Crystal, Symmetry, Case, Theory, Remark, Result
wurtzite zinc oxide, -, Cl–vacancy complex (Cl(O)–V(O)), PBE0, -, trap level Et − Ev (3+/+) 1.56 eV
tetragonal CeCu2Ge2, #139, "(1 0 3) facet, top layer Cu, then Ge", r2SCAN, -, work function φ 3.94 eV
hexagonal Y3CoAlS7, #173, -, r2SCAN, -, ΔHf -1.83 eV/atom
orthorhombic SbO(AsO4), #19, "N atom occupying an O lattice site, site 4a at 0.19 0.02 0.81, in the growth that favours it most", r2SCAN with HSE06 band edges, further charges may be stable, E_form at the VBM (q = 0) 4.01 eV; E_form at the VBM (q = -1) 6.72 eV
rhombohedral Ca2MnIr3, #166, "(0001) facet, top layer Mn, then Ca", r2SCAN, -, work function φ 3.29 eV
C-type lanthanum oxide, -, "Pr atom occupying a La lattice site, site 24d at 0.28 0 0.25", r2SCAN with HSE06 band edges, further charges may be stable, number of unpaired spins in the 0 charge state (4f electrons not counted) 0.00; number of unpaired spins in the -1 charge state (4f electrons not counted) 1
trigonal magnesium orthosilicate, #164, "(10-10) facet, top layer a half layer of Mg, then 2 O, from the bulk band edges", HSE06, -, ionization energy 5.95 eV
double perovskite Ca2AlTaO6, -, "(0 1 0) facet, top layer a half layer of O, then a half layer of O, Ca, O, AlTa, O, Ca and 2 O", r2SCAN, -, position of filled surface states above the valence band edge 0.70 eV; mean of the two principal surface stresses (tension positive) 0.7 N/m